Calculated properties

crystal	functional	remark	result
amorphous SiAsTeSe (atomic ratio Si:As:Te:Se = 19:7:25.9:48.1)	r2SCAN+D3	a learned potential made the glass	ΔE$_{form}$ -0.173 eV per atom
amorphous Sb27Se73	r2SCAN+rVV10	a learned potential made the glass	per-atom formation energy -0.082 eV per atom
amorphous GeTeS (atomic ratio Ge:Te:S = 23:32.3:44.7)	r2SCAN+D3	a learned potential made the glass	ΔE$_{form}$ -0.134 eV per atom
amorphous Si$_{21.5}$Ta$_{10.1}$O$_{68.4}$	DFT (r2SCAN)	a learned potential made the glass	ΔE$_{form}$ -2.923 eV per atom
amorphous Ge19As11Se70	r2SCAN+D3	a learned potential made the glass	ΔE$_{form}$ -0.114 eV per atom
amorphous Si$_{27.8}$Sr$_{12.5}$O$_{43}$N$_{16.7}$	DFT (r2SCAN)	a learned potential made the glass	ΔE$_{form}$ -2.480 eV per atom
amorphous Si50Al32Mg18 oxide	DFT (r2SCAN)	a learned potential made the glass	ΔE$_{form}$ -2.973 eV per atom
amorphous Si$_{19.7}$La$_{16.1}$Ti$_{3.5}$O$_{40.6}$N$_{20}$	DFT (r2SCAN)	a learned potential made the glass	ΔE$_{form}$ -2.652 eV per atom
amorphous As16Ge11Si7Te66	r2SCAN+D3	a learned potential made the glass	ΔE$_{form}$ 0.064 eV per atom
amorphous Si$_{25.1}$Al$_{14.1}$O$_{39.5}$N$_{21.3}$	DFT (r2SCAN)	a learned potential made the glass	ΔE$_{form}$ -2.249 eV per atom
amorphous Si$_{18.9}$Al$_{13.9}$Ti$_{2.9}$O$_{64.3}$	DFT (r2SCAN)	a learned potential made the glass	ΔE$_{form}$ -2.985 eV per atom
amorphous Si$_{23.6}$Al$_{15.1}$O$_{44.1}$N$_{17.2}$	DFT (r2SCAN)	a learned potential made the glass	ΔE$_{form}$ -2.384 eV per atom